{"formula": "La3PO3", "sg": "C2/m, No. 12", "xc": "r²SCAN", "electron effective mass at 4° from the normal to the ab plane [m0]": 0.89, "me*[010] [m0]": 0.98, "effective electron mass at 4° to the a direction [m0]": 1.7}
{"formula": "C6H15Cl3N3Sc", "sg": "P21/m, No. 11", "xc": "r2SCAN+rVV10", "effective electron mass at 20° to the a direction [m0]": 13, "electron effective mass at 20° from the normal to the ab plane [m0]": 16, "me*[010] [m0]": 50}
{"formula": "LiBaPO4", "sg": "P31c, No. 159", "xc": "r²SCAN", "effective mass of electrons in the (001) plane [m0]": 0.55, "electron m* (∥ c) [m0]": 0.69}
{"formula": "RbLiUCl5", "sg": "C2/c", "xc": "r2SCAN+U", "electron effective mass me* at 3° from c [m0]": 3.3, "electron mass in a direction 3° away from the perpendicular to the b–c plane [m0]": 30}